{"compound": "Ac3K4PaSe8", "space_group": "R-3m", "method": "r²SCAN+rVV10", "magnetic moment per atom [μ_B/atom]": 0.00}
{"compound": "F12PbRb6", "space_group": "R-3", "method": "r2SCAN", "distance between the nearest lead and fluorine atoms [angstrom]": 2.08, "distance between nearest fluorine atoms [angstrom]": 2.39, "distance between the nearest rubidium and fluorine atoms [angstrom]": 2.73}
{"compound": "Ca3Ga3O14SbSi2", "space_group": "P321", "method": "r2SCAN", "volume per atom [Å3/atom]": 12.3}
{"compound": "MoCo10B3", "space_group": "Fm-3m", "method": "r2SCAN", "molybdenum 4d occupation number per atom": 5.3, "mean energy of the filled molybdenum 4d states measured from the Fermi level [eV]": -3.40, "cobalt 3d occupation number per atom": 7.8, "mean energy of the filled cobalt 3d states measured from the Fermi level [eV]": -2.59, "boron 2p occupation number per atom": 2.9, "mean energy of the filled boron 2p states measured from the Fermi level [eV]": -4.66}
{"compound": "AsCaSbSrZn", "space_group": "Cmc21", "method": "HSE06", "computed smallest valence-to-conduction band separation at the same k-point [eV]": 1.34, "computed band gap in the presence of spin-orbit coupling [eV]": 0.83, "computed direct band gap with SOC [eV]": 1.18}
{"compound": "CrCsOP2S6", "space_group": "C2", "method": "r²SCAN+rVV10", "conduction-band effective mass [m₀]": 7.00}
{"compound": "Au3Ba2In5", "space_group": "Ibam", "method": "r2SCAN", "principal EFG component V_zz at the Ba site [×10²¹ V/m²]": 4.07, "electric field gradient asymmetry η at the barium nucleus": 0.12, "unsigned quadrupole coupling constant (QCC) of Ba [MHz]": 23.2, "Ba NQR frequency ν_NQR (highest line) [MHz]": 11.6}
{"compound": "Nb6SbTe", "space_group": "Pm-3", "method": "r2SCAN", "tellurium 5s occupation number per atom": 1.5, "mean energy of the filled tellurium 5s states measured from the Fermi level [eV]": -13.62, "tellurium 5p occupation number per atom": 3.9, "mean energy of the filled tellurium 5p states measured from the Fermi level [eV]": -5.83}
{"compound": "La2PuSr3Te6", "space_group": "C2/m", "method": "r²SCAN+rVV10", "average Bader volume per Sr atom [Å3]": 20.3, "average Bader volume per La atom [Å3]": 24.9, "average Bader volume per Pu atom [Å3]": 25.2, "average Bader volume per Te atom [Å3]": 47.0}
{"compound": "NpPt", "space_group": "Cmcm", "method": "r2SCAN", "ρλ along the worst axis [×10⁻¹⁶ Ω m²]": 19.6}
{"compound": "SeZr3", "space_group": "Pnma", "method": "r2SCAN", "unscreened free-carrier plasma energy ħω_p [eV]": 2.40, "minimum unscreened plasma energy over polarizations [eV]": 2.30, "lowest plasmon energy ħω_pl [eV]": 18.59, "total solar absorptance of an opaque surface [%]": 43, "visible light transmittance of a 10 nm film [%]": 19, "hyperbolic window width [eV]": 0.00}
{"compound": "CaNpO6Pt", "space_group": "P-31c", "method": "r2SCAN", "effective hole mass parallel to the ab plane [m₀]": 2.6, "hole mass parallel to the c-axis [m₀]": 2.8}
{"compound": "Hg3ZrSe2F6", "space_group": "P-3m1", "method": "r²SCAN + spin-orbit coupling", "spin splitting of the valence band [meV]": 0.00, "α (VB spin splitting) [eV Å]": 0.00, "conduction-band spin splitting [meV]": 0.00, "spin-splitting parameter α of the conduction band [eV Å]": 0.00}
{"compound": "As7Rh12Sr2", "space_group": "P-6", "method": "r2SCAN", "distance between the nearest rhodium and arsenic atoms [angstrom]": 2.35, "distance between the nearest strontium and arsenic atoms [angstrom]": 3.13}
{"compound": "Y2MgNi4Sn3", "space_group": "P-4m2", "method": "r2SCAN", "yttrium 4d occupation number per atom": 2.1, "mean energy of the filled yttrium 4d states measured from the Fermi level [eV]": -2.17, "nickel 3d occupation number per atom": 9.0, "mean energy of the filled nickel 3d states measured from the Fermi level [eV]": -1.70, "tin 5s occupation number per atom": 1.4, "mean energy of the filled tin 5s states measured from the Fermi level [eV]": -7.99}
{"compound": "HO4RbSe", "space_group": "P212121", "method": "r2SCAN", "average QTAIM charge of Rb [e]": 0.91, "average QTAIM charge of H [e]": 0.66, "average QTAIM charge of Se [e]": 2.93, "average QTAIM charge of O [e]": -1.12}